Relaxed structures from a DFT study of these cases:
- Sc in place of one N atom in the top plane of the TiN(100) surface
- Sc in place of one N atom 2.1 Å below the TiN(100) surface
- Sc in place of one N atom 4.3 Å below the TiN(100) surface

They can include metastable forms, forms that only their symmetry keeps from distorting, and reference structures, such as a clean host or a free molecule. Many lattices were held, and may come from another functional. Learned potentials proposed many of the starting structures, and made any amorphous part.

A slab (47 N, 1 Sc and 48 Ti atoms), relaxed in rev-vdW-DF2 with the first 32 atoms held:
96
Lattice="8.4645 0 0 0 8.4645 0 0 0 24.1" pbc="T T F"
N 0 0 5.5
Ti 2.116 0 5.5
N 4.232 0 5.5
Ti 6.348 0 5.5
Ti 0 2.116 5.5
N 2.116 2.116 5.5
Ti 4.232 2.116 5.5
N 6.348 2.116 5.5
N 0 4.232 5.5
Ti 2.116 4.232 5.5
N 4.232 4.232 5.5
Ti 6.348 4.232 5.5
Ti 0 6.348 5.5
N 2.116 6.348 5.5
Ti 4.232 6.348 5.5
N 6.348 6.348 5.5
Ti 0 0 7.616
N 2.116 0 7.616
Ti 4.232 0 7.616
N 6.348 0 7.616
N 0 2.116 7.616
Ti 2.116 2.116 7.616
N 4.232 2.116 7.616
Ti 6.348 2.116 7.616
Ti 0 4.232 7.616
N 2.116 4.232 7.616
Ti 4.232 4.232 7.616
N 6.348 4.232 7.616
N 0 6.348 7.616
Ti 2.116 6.348 7.616
N 4.232 6.348 7.616
Ti 6.348 6.348 7.616
N 0 0 9.733
N 4.232 -0.001 9.738
Ti 0 2.116 9.72
N 2.115 2.116 9.738
Ti 4.232 2.116 9.721
N 6.349 2.116 9.738
N 0 4.233 9.733
Ti 2.115 4.234 9.722
N 4.232 4.233 9.738
Ti 6.35 4.234 9.722
Ti 0 6.349 9.734
N 2.116 6.348 9.733
Ti 4.232 6.348 9.72
N 6.349 6.348 9.733
Ti 2.115 8.463 9.723
Ti 6.35 8.463 9.723
N 2.118 0.002 11.818
N 6.346 0.002 11.818
N 0 2.117 11.815
N 4.232 2.116 11.805
N 2.118 4.231 11.818
N 6.346 4.231 11.818
N 0 6.349 11.827
N 4.232 6.349 11.815
Ti 0 0.009 11.86
Ti 4.232 0.011 11.863
Ti 2.127 2.116 11.863
Ti 6.337 2.116 11.863
Ti 0 4.223 11.86
Ti 4.232 4.222 11.863
Ti 2.125 6.349 11.86
Ti 6.339 6.349 11.86
Ti 0 2.116 13.901
Ti 4.232 2.116 13.889
Ti 2.081 4.267 13.926
Ti 6.383 4.267 13.926
Ti 0 6.349 13.868
Ti 4.232 6.349 13.901
Ti 2.082 8.43 13.926
Ti 6.383 8.43 13.926
N 4.232 0.005 13.964
N 2.121 2.117 13.964
N 6.344 2.116 13.964
N 0 4.235 13.982
N 4.232 4.228 13.964
N 2.114 6.349 13.982
N 6.351 6.349 13.982
N 0 8.462 13.982
Ti 4.232 0.035 15.938
Ti 2.15 2.117 15.938
Ti 6.314 2.116 15.938
Ti 4.233 4.198 15.938
Ti 0 0.127 15.986
Ti -0.001 4.106 15.986
Ti 2.243 6.348 15.986
Ti 6.223 6.349 15.986
N 2.121 0.005 16.104
N 6.344 0.005 16.104
N 0 2.117 16.124
N 4.232 2.116 16.113
N 2.121 4.228 16.104
N 6.344 4.228 16.104
N 4.233 6.349 16.124
Sc 0.003 6.349 17.923

A slab (47 N, 1 Sc and 48 Ti atoms), relaxed in rev-vdW-DF2 with the first 32 atoms held:
96
Lattice="8.4645 0 0 0 8.4645 0 0 0 24.1" pbc="T T F"
N 0 0 5.5
Ti 2.116 0 5.5
N 4.232 0 5.5
Ti 6.348 0 5.5
Ti 0 2.116 5.5
N 2.116 2.116 5.5
Ti 4.232 2.116 5.5
N 6.348 2.116 5.5
N 0 4.232 5.5
Ti 2.116 4.232 5.5
N 4.232 4.232 5.5
Ti 6.348 4.232 5.5
Ti 0 6.348 5.5
N 2.116 6.348 5.5
Ti 4.232 6.348 5.5
N 6.348 6.348 5.5
Ti 0 0 7.616
N 2.116 0 7.616
Ti 4.232 0 7.616
N 6.348 0 7.616
N 0 2.116 7.616
Ti 2.116 2.116 7.616
N 4.232 2.116 7.616
Ti 6.348 2.116 7.616
Ti 0 4.232 7.616
N 2.116 4.232 7.616
Ti 4.232 4.232 7.616
N 6.348 4.232 7.616
N 0 6.348 7.616
Ti 2.116 6.348 7.616
N 4.232 6.348 7.616
Ti 6.348 6.348 7.616
N 0 0 9.734
N 4.233 0.001 9.739
Ti 6.349 0.001 9.72
N 2.117 2.117 9.739
Ti 4.236 2.119 9.725
N 6.348 2.118 9.74
Ti 8.462 2.119 9.722
Ti 2.117 4.233 9.72
N 4.234 4.232 9.74
Ti 6.347 4.231 9.704
N 8.463 4.232 9.735
N 2.116 6.348 9.734
Ti 4.235 6.346 9.722
N 6.348 6.347 9.735
Ti 8.462 6.345 9.742
Ti 2.115 8.464 9.721
N 2.118 0.002 11.811
N 6.347 0.002 11.817
N 0.002 2.117 11.813
N 4.231 2.115 11.809
N 2.118 4.231 11.817
N 6.349 4.233 11.829
N 8.463 6.347 11.824
N 4.233 6.35 11.813
Ti 0.002 0.001 11.863
Ti 4.231 0.014 11.862
Ti 2.13 2.115 11.862
Ti 6.334 2.117 11.866
Ti 4.233 4.218 11.866
Ti 8.464 4.232 11.862
Ti 6.348 6.348 11.861
Ti 2.117 6.35 11.863
Ti 4.248 2.132 13.898
Ti 8.45 2.123 13.898
Ti 2.089 4.258 13.918
Ti 4.239 6.334 13.898
Ti 8.456 6.34 13.859
Ti 2.086 8.434 13.911
Ti 6.374 8.438 13.918
N 4.229 0.008 13.959
N 8.463 0.004 13.971
N 2.124 2.113 13.959
N 6.342 2.12 13.976
N 0.001 4.23 13.975
N 4.236 4.226 13.976
Ti 6.385 4.269 14.014
N 2.12 6.347 13.971
N 6.346 6.349 13.975
Ti 4.205 0.036 15.931
Ti 2.152 2.089 15.931
Ti 2.237 6.359 15.95
Ti 0.01 0.121 15.95
Ti 6.311 2.065 15.97
Ti 0.074 4.088 15.99
Ti 4.181 4.194 15.97
Ti 6.204 6.422 15.989
N 0.024 2.094 16.086
N 4.22 2.104 16.113
N 2.107 4.247 16.138
N 6.379 4.263 16.148
N 4.21 6.372 16.087
N 2.083 8.432 16.131
N 6.363 8.456 16.138
Sc 6.553 4.438 18.127

A slab (47 N, 1 Sc and 48 Ti atoms), relaxed in rev-vdW-DF2 with the first 32 atoms held:
96
Lattice="8.4645 0 0 0 8.4645 0 0 0 24.1" pbc="T T F"
N 0 0 5.5
Ti 2.116 0 5.5
N 4.232 0 5.5
Ti 6.348 0 5.5
Ti 0 2.116 5.5
N 2.116 2.116 5.5
Ti 4.232 2.116 5.5
N 6.348 2.116 5.5
N 0 4.232 5.5
Ti 2.116 4.232 5.5
N 4.232 4.232 5.5
Ti 6.348 4.232 5.5
Ti 0 6.348 5.5
N 2.116 6.348 5.5
Ti 4.232 6.348 5.5
N 6.348 6.348 5.5
Ti 0 0 7.616
N 2.116 0 7.616
Ti 4.232 0 7.616
N 6.348 0 7.616
N 0 2.116 7.616
Ti 2.116 2.116 7.616
N 4.232 2.116 7.616
Ti 6.348 2.116 7.616
Ti 0 4.232 7.616
N 2.116 4.232 7.616
Ti 4.232 4.232 7.616
N 6.348 4.232 7.616
N 0 6.348 7.616
Ti 2.116 6.348 7.616
N 4.232 6.348 7.616
Ti 6.348 6.348 7.616
N 2.124 6.356 9.607
N 4.238 0.006 9.741
Ti 6.353 0.001 9.733
Ti 2.104 0.055 9.7
Ti 4.234 2.121 9.733
Ti 8.454 2.117 9.744
Ti 2.106 4.211 9.736
Ti 6.349 4.222 9.744
Ti 4.287 6.336 9.701
Ti 8.443 6.338 9.736
N 2.112 2.129 9.757
N 6.343 2.111 9.756
N 4.23 4.226 9.755
N 8.462 4.23 9.754
N 6.361 6.344 9.757
N 8.458 8.462 9.755
Ti 2.245 6.479 11.513
N 2.11 0.018 11.822
N 4.221 2.104 11.849
N 4.25 6.342 11.822
N 6.336 8.454 11.849
Ti 2.1 2.086 11.881
Ti 6.336 2.104 11.893
N 8.449 2.095 11.859
Ti 4.209 4.217 11.908
N 6.327 4.216 11.859
Ti 8.42 4.187 11.863
N 2.109 4.269 11.915
N 0.037 6.341 11.915
Ti 6.318 6.331 11.881
Ti 8.449 8.441 11.908
Ti 4.227 8.459 11.884
Sc 1.565 5.793 13.529
N 8.389 0.009 14.047
N 2.089 1.929 14.048
Ti 4.22 2.044 13.977
N 6.323 2.091 14.024
Ti 8.436 2.071 13.988
N 0.009 4.24 14.038
N 4.242 4.157 14.048
Ti 6.303 4.203 13.988
Ti 4.193 6.301 13.98
N 6.163 6.322 14.048
Ti 2.069 8.423 13.98
N 4.184 8.416 14.014
Ti 6.276 8.452 13.977
Ti 2.228 3.849 14.157
Ti 8.083 6.461 14.154
Ti 6.312 2.079 16.017
Ti 8.451 4.218 16.02
Ti 4.167 8.399 16.01
Ti 2.064 2.019 16.08
Ti 4.191 4.173 16.056
Ti 6.252 6.296 16.08
Ti 8.406 8.423 16.056
N 4.21 2.043 16.189
N 8.414 2.072 16.195
N 6.304 4.181 16.195
Ti 2.068 6.3 16.199
N 4.164 6.293 16.218
N 2.061 8.396 16.218
N 6.276 8.442 16.188
N 2.088 4.144 16.279
N 8.377 6.32 16.277

A slab (47 N, 1 Sc and 48 Ti atoms), relaxed in rev-vdW-DF2 with the first 32 atoms held:
96
Lattice="8.4645 0 0 0 8.4645 0 0 0 24.1" pbc="T T F"
N 0 0 5.5
Ti 2.116 0 5.5
N 4.232 0 5.5
Ti 6.348 0 5.5
Ti 0 2.116 5.5
N 2.116 2.116 5.5
Ti 4.232 2.116 5.5
N 6.348 2.116 5.5
N 0 4.232 5.5
Ti 2.116 4.232 5.5
N 4.232 4.232 5.5
Ti 6.348 4.232 5.5
Ti 0 6.348 5.5
N 2.116 6.348 5.5
Ti 4.232 6.348 5.5
N 6.348 6.348 5.5
Ti 0 0 7.616
N 2.116 0 7.616
Ti 4.232 0 7.616
N 6.348 0 7.616
N 0 2.116 7.616
Ti 2.116 2.116 7.616
N 4.232 2.116 7.616
Ti 6.348 2.116 7.616
Ti 0 4.232 7.616
N 2.116 4.232 7.616
Ti 4.232 4.232 7.616
N 6.348 4.232 7.616
N 0 6.348 7.616
Ti 2.116 6.348 7.616
N 4.232 6.348 7.616
Ti 6.348 6.348 7.616
N 2.117 6.349 9.597
Ti 2.105 0.032 9.727
Ti 6.353 0.001 9.75
Ti 4.237 2.116 9.741
Ti 2.106 4.203 9.731
Ti 6.351 4.23 9.749
Ti 4.291 6.348 9.695
Ti 8.427 6.347 9.707
N 4.239 0.007 9.752
N 8.462 0.004 9.753
N 2.114 2.117 9.767
N 6.347 2.115 9.765
Ti 8.457 2.116 9.763
N 4.237 4.226 9.754
N 8.461 4.228 9.753
N 6.357 6.348 9.754
Ti 2.343 6.358 11.514
N 0.006 6.348 11.71
Ti 4.232 0.003 11.908
Ti 8.437 0.018 11.873
Ti 2.092 2.114 11.91
N 4.225 2.115 11.861
Ti 6.352 2.114 11.918
N 8.453 2.113 11.891
Ti 4.229 4.228 11.91
N 6.339 4.229 11.881
Ti 8.433 4.205 11.868
N 2.104 4.289 11.902
N 4.292 6.348 11.852
Ti 6.328 6.347 11.9
N 2.11 8.421 11.889
N 6.341 8.463 11.88
Sc 1.194 6.317 13.425
N 4.2 0.001 14.039
Ti 4.22 2.111 13.996
N 6.328 2.112 14.047
Ti 8.442 2.11 14.031
N 4.201 4.22 14.042
Ti 6.288 4.239 14.022
Ti 4.159 6.343 14.021
Ti 6.289 8.449 14.019
Ti 2.144 0.158 14.067
N 2.089 2.105 14.053
Ti 2.15 4.051 14.081
N 8.454 4.347 14.091
N 6.122 6.344 14.056
N 8.454 8.338 14.089
Ti 7.95 6.346 14.66
Ti 6.305 2.109 16.044
Ti 4.175 8.456 16.048
Ti 2.088 2.107 16.087
Ti 4.176 4.227 16.052
Ti 8.448 0.021 16.15
N 4.203 2.108 16.197
N 8.423 2.109 16.237
Ti 8.447 4.201 16.15
N 4.124 6.342 16.236
Ti 6.208 6.339 16.24
N 2.082 0.009 16.251
N 6.269 0.027 16.268
N 2.083 4.208 16.254
N 6.27 4.194 16.272
Ti 2.042 6.342 16.252
N 8.424 6.342 16.616

A slab (47 N, 1 Sc and 48 Ti atoms), relaxed in rev-vdW-DF2 with the first 32 atoms held:
96
Lattice="8.4645 0 0 0 8.4645 0 0 0 24.1" pbc="T T F"
N 0 0 5.5
Ti 2.116 0 5.5
N 4.232 0 5.5
Ti 6.348 0 5.5
Ti 0 2.116 5.5
N 2.116 2.116 5.5
Ti 4.232 2.116 5.5
N 6.348 2.116 5.5
N 0 4.232 5.5
Ti 2.116 4.232 5.5
N 4.232 4.232 5.5
Ti 6.348 4.232 5.5
Ti 0 6.348 5.5
N 2.116 6.348 5.5
Ti 4.232 6.348 5.5
N 6.348 6.348 5.5
Ti 0 0 7.616
N 2.116 0 7.616
Ti 4.232 0 7.616
N 6.348 0 7.616
N 0 2.116 7.616
Ti 2.116 2.116 7.616
N 4.232 2.116 7.616
Ti 6.348 2.116 7.616
Ti 0 4.232 7.616
N 2.116 4.232 7.616
Ti 4.232 4.232 7.616
N 6.348 4.232 7.616
N 0 6.348 7.616
Ti 2.116 6.348 7.616
N 4.232 6.348 7.616
Ti 6.348 6.348 7.616
N 0 0 9.741
N 4.232 0 9.741
Ti 6.348 0.008 9.721
N 2.116 2.117 9.729
Ti 4.236 2.118 9.724
N 6.348 2.117 9.738
Ti 8.46 2.118 9.724
N 0.001 4.232 9.742
Ti 2.116 4.235 9.726
N 4.231 4.232 9.742
Ti 6.348 4.226 9.721
Ti 0.003 6.346 9.742
N 2.116 6.348 9.723
Ti 4.229 6.346 9.742
N 6.348 6.348 9.732
Ti 2.116 8.462 9.737
N 6.349 0.004 11.81
Ti 2.116 2.121 11.84
N 4.236 2.116 11.82
N 8.461 2.116 11.82
N 2.116 4.233 11.846
N 6.349 4.231 11.821
N 0.004 6.349 11.832
Ti 2.116 6.344 11.781
N 4.228 6.349 11.832
Ti 6.349 6.352 11.847
N 2.116 8.463 11.829
Ti 6.349 2.116 11.861
Ti 0.021 4.255 11.876
Ti 4.212 4.255 11.876
Ti 0.02 8.443 11.871
Ti 4.213 8.443 11.871
Ti 2.116 0.068 13.919
Ti 0.023 2.139 13.931
Ti 4.21 2.139 13.931
Ti 6.349 4.237 13.917
Ti 4.289 6.334 13.923
Ti 8.409 6.334 13.923
Ti 6.349 8.46 13.906
N 0.002 0 13.96
N 4.231 0 13.96
N 2.116 2.109 13.95
N 6.348 2.117 13.969
Ti 2.116 4.145 13.989
N 0.001 4.235 13.975
N 4.232 4.236 13.975
N 6.349 6.35 13.959
Ti 4.253 0 15.933
Ti 6.349 2.094 15.948
Ti 8.444 8.464 15.932
Ti 2.116 2.022 15.99
Ti 4.316 4.265 15.997
Ti 8.383 4.265 15.997
Ti 6.349 6.39 15.954
N 2.116 0.02 16.122
N 6.349 0.008 16.109
N 4.252 2.097 16.111
N 8.445 2.097 16.11
N 2.117 4.178 16.1
N 6.349 4.239 16.129
N 4.275 6.365 16.098
N 8.422 6.364 16.099
Sc 2.117 6.383 16.353
Ti 2.126 3.86 17.935

A slab (47 N, 1 Sc and 48 Ti atoms), relaxed in rev-vdW-DF2 with the first 32 atoms held:
96
Lattice="8.4645 0 0 0 8.4645 0 0 0 24.1" pbc="T T F"
N 0 0 5.5
Ti 2.116 0 5.5
N 4.232 0 5.5
Ti 6.348 0 5.5
Ti 0 2.116 5.5
N 2.116 2.116 5.5
Ti 4.232 2.116 5.5
N 6.348 2.116 5.5
N 0 4.232 5.5
Ti 2.116 4.232 5.5
N 4.232 4.232 5.5
Ti 6.348 4.232 5.5
Ti 0 6.348 5.5
N 2.116 6.348 5.5
Ti 4.232 6.348 5.5
N 6.348 6.348 5.5
Ti 0 0 7.616
N 2.116 0 7.616
Ti 4.232 0 7.616
N 6.348 0 7.616
N 0 2.116 7.616
Ti 2.116 2.116 7.616
N 4.232 2.116 7.616
Ti 6.348 2.116 7.616
Ti 0 4.232 7.616
N 2.116 4.232 7.616
Ti 4.232 4.232 7.616
N 6.348 4.232 7.616
N 0 6.348 7.616
Ti 2.116 6.348 7.616
N 4.232 6.348 7.616
Ti 6.348 6.348 7.616
Ti 4.409 2.297 9.482
N 6.381 2.115 9.747
Ti 8.431 2.099 9.74
N 4.23 4.267 9.747
Ti 6.369 4.253 9.745
Ti 4.215 6.314 9.739
Ti 2.042 8.391 9.695
N 4.218 0.013 9.817
N 2.132 2.101 9.82
Ti 2.085 4.224 9.757
N 8.459 4.22 9.776
N 2.101 6.324 9.78
N 6.336 6.343 9.776
Ti 8.453 6.337 9.752
Ti 6.339 8.434 9.757
N 8.439 8.45 9.78
Sc 3.609 1.482 11.34
Ti 6.33 2.072 11.944
N 8.291 2.087 11.889
N 2.034 4.231 11.906
Ti 4.189 4.211 11.944
N 6.292 4.175 11.879
Ti 8.374 4.242 11.932
N 4.203 6.172 11.889
Ti 6.358 6.258 11.932
N 8.441 6.324 11.877
N 6.347 8.382 11.906
N 2.114 8.462 11.907
Ti 2.069 6.29 11.951
Ti 8.407 8.417 11.951
Ti 1.719 2.247 12.144
Ti 4.362 8.064 12.15
Ti 6.258 4.141 14.005
Ti 2.077 4.196 14.049
Ti 8.434 6.317 14.006
Ti 2.087 8.435 14.026
Ti 6.313 8.424 14.05
N 2.016 2.087 14.143
Ti 4.17 2.053 14.12
N 6.267 2.053 14.067
Ti 8.352 2.054 14.078
N 4.17 4.149 14.067
N 8.39 4.198 14.077
Ti 4.171 6.234 14.079
N 2.067 6.306 14.067
N 6.315 6.273 14.077
N 4.204 8.362 14.146
N 8.423 8.414 14.067
Ti 8.396 4.199 16.049
Ti 6.316 6.279 16.05
Ti 2.036 2.077 16.098
Ti 6.299 2.06 16.069
Ti 4.177 4.181 16.069
Ti 2.049 6.292 16.052
Ti 4.194 8.383 16.099
Ti 8.409 8.396 16.052
N 4.173 2.056 16.236
N 8.399 2.066 16.234
N 2.052 4.183 16.245
N 6.295 4.178 16.218
N 4.183 6.282 16.235
N 8.41 6.292 16.212
N 2.056 8.404 16.236
N 6.301 8.4 16.246

A slab (47 N, 1 Sc and 48 Ti atoms), relaxed in rev-vdW-DF2 with the first 32 atoms held:
96
Lattice="8.4645 0 0 0 8.4645 0 0 0 24.1" pbc="T T F"
N 0 0 5.5
Ti 2.116 0 5.5
N 4.232 0 5.5
Ti 6.348 0 5.5
Ti 0 2.116 5.5
N 2.116 2.116 5.5
Ti 4.232 2.116 5.5
N 6.348 2.116 5.5
N 0 4.232 5.5
Ti 2.116 4.232 5.5
N 4.232 4.232 5.5
Ti 6.348 4.232 5.5
Ti 0 6.348 5.5
N 2.116 6.348 5.5
Ti 4.232 6.348 5.5
N 6.348 6.348 5.5
Ti 0 0 7.616
N 2.116 0 7.616
Ti 4.232 0 7.616
N 6.348 0 7.616
N 0 2.116 7.616
Ti 2.116 2.116 7.616
N 4.232 2.116 7.616
Ti 6.348 2.116 7.616
Ti 0 4.232 7.616
N 2.116 4.232 7.616
Ti 4.232 4.232 7.616
N 6.348 4.232 7.616
N 0 6.348 7.616
Ti 2.116 6.348 7.616
N 4.232 6.348 7.616
Ti 6.348 6.348 7.616
Ti 6.385 0.001 9.714
N 2.096 2.131 9.683
Ti 4.243 2.127 9.685
Ti 8.412 2.123 9.693
Ti 2.118 4.268 9.714
Ti 4.24 6.295 9.694
Ti 0.007 6.355 9.725
N 4.247 8.444 9.682
Ti 2.11 8.459 9.732
N 0.01 0.007 9.756
N 6.329 2.114 9.758
N 4.23 4.213 9.758
Ti 6.337 4.222 9.753
N 8.453 4.247 9.753
N 6.363 6.337 9.753
N 2.123 6.359 9.756
Ti 1.806 2.243 11.65
Ti 4.357 8.152 11.648
Ti 0.003 0.011 11.912
N 2.208 0.091 11.872
Ti 6.429 2.139 11.909
N 8.367 2.142 11.864
N 6.35 4.234 11.881
N 2.102 4.254 11.852
Ti 4.254 4.31 11.909
Ti 8.443 4.288 11.921
N 4.258 6.248 11.864
Ti 6.404 6.327 11.921
N 0.029 6.377 11.856
Ti 2.127 6.35 11.912
N 6.37 8.451 11.853
Sc 3.764 1.641 12.587
N 0.015 0.03 14.027
Ti 6.368 0.062 13.993
Ti 0.031 2.134 14.03
N 0.036 4.268 14.04
Ti 2.18 4.251 13.992
Ti 6.367 4.25 14.01
Ti 0.043 6.391 13.983
N 2.147 6.362 14.027
Ti 4.251 6.379 14.031
N 6.385 6.383 14.04
Ti 2.111 8.458 14.038
N 4.264 0.09 14.081
N 2.207 2.146 14.079
N 6.421 2.159 14.109
N 4.276 4.303 14.11
Ti 4.384 2.267 14.515
Ti 0.036 0.02 16.023
Ti 0.044 4.281 16.019
Ti 2.137 6.383 16.023
Ti 6.398 6.391 16.02
Ti 4.269 0.033 16.123
Ti 2.151 2.152 16.122
Ti 6.432 2.152 16.14
Ti 4.269 4.315 16.14
N 2.147 0.029 16.222
N 6.398 0.02 16.216
N 0.052 2.152 16.206
N 2.138 4.281 16.215
N 6.415 4.297 16.232
N 0.036 6.383 16.173
N 4.269 6.399 16.207
N 4.273 2.157 16.521
